LAK on r2SCAN geometries run on amorphous InGaZnO_x (In/Ga/Zn molar ratio 3/1/1), O atom (of a hydroxyl; neighbours In at 2.20 Å (which has 6 O), In at 2.24 Å (6 O); H at 0.970 Å; 0.97 Å from the defect) at interstitial H (charge -1; as a hydroxyl; nearest metals In at 2.6 Å, In at 2.6 Å, In at 3.2 Å, Ga at 3.3 Å and Zn at 3.7 Å) (remark: such values missed their lab check; a learned potential made the glass; metals trap two of the electrons, and in HSE06 such forms are almost never as stable as charge +1; the sign means little, as η is near 1) finished: ¹⁷O QCC (C_Q) = -6.83 MHz, EFG asymmetry parameter η = 0.77